Q: What does r²SCAN give for MgTiNi₄ (F4̄3m)?
A: The lattice constant a is 6.671 Å.

Q: What does HISS give for In substituting for Mn in CsLaMnCl6 (P312) (1 in 6) (remark: doubtful)?
A: The computed widest gap near the Fermi level is 2.465 eV.

Task: estimate the r2SCAN-L result for Mn₂Co₄PdPtNi₈ (I4̄2m).
Answer: density of states within about 0.4 eV of the Fermi level 1.136 states/eV per atom, spin polarisation near the Fermi level -42.63 % and largest spin moment on one atom 3.274 μB

Task: estimate the HISS result for the (110) RhCo surface (P4/mmm) (9.2 Å slab) (remark: doubtful: the run may have ended in a false, metastable or unconverged electronic or spin state).
Answer: density of states within about 0.2 eV of the Fermi level 0.238 states/eV per atom, spin polarisation near the Fermi level -44.56 % and largest spin moment on one atom 2.512 μB

Task: estimate the GGA-PBEsol result for TiMoPd₆ (Pmm2).
Answer: density of states within about 0.4 eV of the Fermi level 0.670 states/eV per atom

Q: What does DFT-LDA give for the neutral Sb vacancy in Sn₃Sb₂As (I4/mmm) (relative to the pure elements, supercell of 30 atoms) (remark: doubtful: it includes the strain energy of another functional's geometry)?
A: The defect formation energy is 1.1 eV.

Q: What does HSE06+D3 give for a sheet of MgAl2Se4 (R-3m) (1 layer)?
A: The computed band gap is 2.3 eV.

Q: What does GGA-PBEsol give for Cs₂KInBr₄ (I4/mmm)?
A: The elastic Debye temperature is 123.5 K.

Task: estimate the r²SCAN result for the (001) HT-TiPtGe surface (11.2 Å slab).
Answer: mean distance to the nearest neighbour 2.535 Å, distance between the film's outermost nuclei 9.971 Å and shortest distance between two atoms 2.430 Å

Task: estimate the optB88-vdW result for the (010) surface of LiSeAsS (Cm) (5.3 Å film).
Answer: ionization energy 5.3 eV

Q: What does v2-sregTM give for the (010) surface of IrNi5 (Amm2) (7.6 Å film)?
A: The work function is 4.6 eV.

Q: What does HSE give for a Se-for-Cl substitution (3-fold site) in CsBeCl₃ (C2/m) (1 of 18 replaced)?
A: The lattice constant a is 11.70 Å, the lattice constant b is 9.014 Å, the lattice constant c is 5.759 Å, the mean distance from the doped site to its 2 nearest neighbours is 2.253 Å and the change in volume per atom is 0.642 %.